Simulation summary

We ran rev-vdW-DF2 on an adlayer of acac on Si-terminated PtSi(011) (axes b < a < c) (1.58 nm² cell, acac: acetylacetonate) (remark: the program warned about an electronic state) and found that its WF at 2.5 per nm² is 3.25 eV and its mean Bader charge per adsorbate at 2.5 per nm² is -1.31 e. When electron-impact cracking of RuO$_2$Br$_2$ gas to RuO$_2$Br⁺ + Br + 2e⁻ is calculated with PBE0-D3(BJ)//ωB97X-D3(BJ) (remark: not checked against measurements; a ground state's spin is unsure), the thermochemical threshold E$_{th}$(0 K) is 12.15 eV. We ran r2SCAN+rVV10//rev-vdW-DF2 on the reaction Ta(NH)I2* → Ta(NH)I* + I* on N-terminated ε-TaN(10-11) (remark: this method puts whole depositions too far uphill) and found that its reaction energy with each species adsorbed separately is -0.11 eV. We ran PBE0-D3(BJ) on gaseous MoI2 and found that its total dipole moment is 2.48 D, its ε$_{HOMO}$ is -6.49 eV, its calculated frontier orbital energy gap is 2.66 eV, its ZPE is 2.9 kJ mol⁻¹, its standard-state entropy at 298 K is 350 J/(mol K) and its harmonic frequency of the strongest IR band is 260 cm-1. When the reaction [C5H14NSi]* + InMe3 → Me* + [C5H14NSi]InMe2* (InMe3 = trimethylindium) at a full inhibitor layer of (dimethylamino)trimethylsilane (bound by SiMe3(NMe2) → SiC5H14N* + ½ H2; 2.0 per nm²) on bare Mo(110) (1.54 nm² cell) is calculated with rev-vdW-DF2//r2SCAN+rVV10 (remark: not checked against measurements; from a constrained structure, not a true saddle), the transition-state energy relative to the separated reactants is 0.41 eV and the barrier height measured from the adsorbed state is 0.76 eV. We ran r2SCAN+rVV10 on bis(ethylcyclopentadienyl)ruthenium adsorbed on a full inhibitor layer of trichloro(propyl)silane (bound by Si(nPr)Cl3 → SiC3H7Cl* + 2 Cl*; 1.3 per nm²) on clean Ru(0001) (slab cell with a surface area of 1.57 nm²) (remark: not checked against measurements) and found that its energy change on adsorption of the intact molecule (negative if bound) is -1.73 eV. When the gas-phase dissociation Ru(cod)(CO)⁺ → Ru(CO)⁺ + cod (cod: 1,5-cyclooctadiene) is calculated with ωB97M-V//ωB97X-D3(BJ) (remark: not checked against measurements; far from the other functionals), the 0 K dissociation energy is 3.79 eV. When gaseous HfBr4 (name: hafnium tetrabromide) is calculated with ωB97M-V//ωB97X-D3(BJ), the Br 4p character of the orbital vacated on vertical ionization is 100 % and the RMS radius of the orbital vacated by vertical ionization is 2.6 Å.